First-principles data

W on Ni's site in amorphous Ni50Zr50 (mean over sites) was studied in RPBE on r²SCAN geometries (remark: not checked against measurements; a learned potential made the glass; only 1 site gave a value; sites were chosen for an easy hop of the host's atom), where its binding energy to a neighbouring Ni vacancy (positive if they attract) equals -0.22 eV and its barrier to hop into a neighbouring Ni vacancy equals 0.62 eV. substitutional Sb on the Ni site in amorphous Ni60Nb40 (mean over sites) was studied in PBEsol on r²SCAN geometries (remark: not checked against measurements; a learned potential made the glass; only 2 sites gave a value; sites were chosen for an easy hop of the host's atom), where its binding energy to a neighbouring Ni vacancy (positive if they attract) equals 0.46 eV and its barrier to hop into a neighbouring Ni vacancy equals 0.12 eV. Within RPBE on r²SCAN geometries, substitutional Sn on the Ni site in amorphous Ni55W45 (mean over sites) (remark: not checked against measurements; a learned potential made the glass; only 1 site gave a value; sites were chosen for an easy hop of the host's atom) is found to have a binding energy to a neighbouring Ni vacancy (positive if they attract) of -0.28 eV.